{"formula": "ZrTiS3Se", "sg": "Cm", "xc": "r²SCAN+D3(BJ)", "mean Ti-site bond distance (CN = 6) [Å]": 2.478}